DFT results

When GaHF2 (No. 123) is calculated with LDA, the volume per atom is 12.0 A^3/atom.

When wurtzite lithium fluoride is calculated with PBEsol, the c33 is 66.67 GPa, the c44 is 24.56 GPa, the ν_H is 0.334, the longitudinal sound speed in the polycrystalline material is 6.150 km/s, the transverse acoustic velocity v_T in polycrystalline form is 3.071 km/s and the elastic Debye temperature θ_D is 476.9 K. Experiment gives LiF (Fm-3m) a Poisson's ratio of 0.23 (polycrystal, 298 K) and a Debye temperature of 730 K. Experiment gives LiF (NaCl structure, Fm-3m) a transverse speed of sound of 4.305 km/s (polycrystal, derived from elastic constants and density, VRH average). Experiment gives LiF (rock salt, Fm-3m) a longitudinal speed of sound of 7.144 km/s (295 K, adiabatic, Hill average from single-crystal constants, ultrasonic pulse).

When ScBi2S4I (No. 123) is calculated with PET-MAD-S 1.6 (machine-learned potential) (remark: without LO-TO splitting), the maximum zone-center phonon frequency (no LO-TO splitting) is 280 cm-1.

We ran r2SCAN on CdI2-type platinum diselenide (+2% biaxial strain parallel to (0001), zero out-of-plane strain) and found that its theoretical band-gap energy is 0.00 eV. In experiments on PtSe2 (1T, P-3m1), the band gap is 0.62 eV (film, bilayer, scanning tunneling spectroscopy).

We ran PBEsol on HfSnGe2O8 (Cmm2) (+2.25% biaxial strain in the (001) plane) and found that its volume per atom is 11.2 A^3/atom.

When an atomically thin sheet of SnSb2Te4 (+3% in-plane uniaxial strain perpendicular to the shortest lattice vector) is calculated with PBEsol, the EA is 4.52 eV.

We ran LDA on In3Sb2As (No. 20) and found that its theoretical band-gap energy is 0.00 eV.

We ran PBEsol on YAl7N8 (No. 123) and found that its volume per atom is 9.3 A^3/atom.